DFT results

## GaAl₄As₅ (space group No. 119), +1% strain applied along the [110] axis
r2SCAN results
calculated smallest direct gap: 1.765 eV

## Y3CuSe6 (space group P-1)
HISS results
volume: 25 Å³ per atom

## Hf₇Co₆ (space group No. 166), lattice parameters set to Nb₇Co₆ values
GAM results
density of states within about 0.4 eV of the Fermi level: 0.962 states/eV per atom

## Hf₄FeIr₃ (space group No. 139)
r2SCAN results
remark: doubtful
volume: 17 Å³ per atom

## Ac₂La₄O₈IBr (space group No. 139)
r2SCAN results
hole mass (harmonic mean over directions): 1.759 m_e

## CoPdPt₆Ge₄ (space group No. 6)
HSE06 results
calculated band gap: 0.0 eV

## Ta₅Nb₄ (space group No. 69)
r2SCAN results
density of states within about 0.2 eV of the Fermi level: 1.265 states/eV per atom

## InAl₇N₂P₆ (space group No. 25), -1.2% strain applied along the [010] axis
r2SCAN results
energy relative to the unstrained cell: 1.324 meV/atom
uniaxial stress, positive in tension: -1.935 GPa

## CaPt₂AlSi (space group No. 129)
MS-B86bl results
volume: 18 Å³ per atom

## TaZn₂ (space group No. 227)
PBEsol results
bulk modulus: 172 GPa

## Ga₂SSe₂ (space group No. 160)
SevenNet-l3i5 (machine-learned potential) results
remark: doubtful: it includes the strain energy of another functional's geometry
energy of formation: -0.4 eV per atom

## CSi₅ (space group No. 155), +0.5% (0001) biaxial strain
N12 results
volume: 15 Å³ per atom

## W₂CrMo (space group No. 123)
LDA (VWN) results
calculated band gap: 0.0 eV

## InSe₂ (space group No. 164)
GW (G0W0@PBE) results
density of states within about 0.2 eV of the Fermi level: 0.569 states/eV per atom
mean Fermi velocity: 6.847 10⁵ m/s

## Pt₂AuSn₄ (space group No. 166), +1% (0001) biaxial strain
PBEsol results
volume: 22 Å³ per atom

## ScICl (space group P1), P1 order
r2SCAN+D3(BJ) results
remark: doubtful: it includes the strain energy of another functional's geometry
energy relative to the C2/m order: -2.043 meV/atom

## Ni₂Mo₂AgCu₃ (space group No. 99)
PET-OMat-S (machine-learned potential) results
elastic constant C44: 87.69 GPa
Poisson's ratio (Hill average): 0.327
longitudinal speed of sound in a polycrystal: 5.100 km/s
transverse speed of sound in a polycrystal: 2.585 km/s
elastic Debye temperature: 364.7 K

## C2H4Sb4 (space group P21/c), -2% biaxial strain in the (010) plane
r2SCAN+D3(BJ) results
lattice constant a: 3.549 Å
lattice constant b: 16.74 Å
lattice constant c: 12.08 Å
density: 4.917 g/cm³
mean distance to the nearest neighbour: 1.907 Å
shortest distance from C to its first shell of neighbours: 2.133 Å

## Zr₃Ga₂ (space group No. 127)
HSE06 results
energy of formation: -0.6 eV per atom

## MoWGe4 (space group Cmmm)
r2SCAN results
volume: 15 Å³ per atom

## Ta6CN5 (space group Amm2)
r2SCAN results
volume: 12 Å³ per atom

## NbAlF₃ (space group No. 221)
r2SCAN-L results
density of states within about 0.2 eV of the Fermi level: 1.355 states/eV per atom

## WNi5Al4 (space group P4/mmm), -3% biaxial strain in the (001) plane
PET-MAD-S 1.6 (machine-learned potential) results
energy relative to the unstrained cell: 10.70 meV/atom
mean in-plane stress, positive in tension: -4.620 GPa

## Xe (space group No. 194), P = 8 GPa
HSE06+D3 results
change in volume: -48.55 %